Calculated properties

At the DFT (r2SCAN) level, Si0.92Ti0.08O1.02N0.65 glass (remark: a learned potential made the glass) shows a form. energy of -2.086 eV per atom.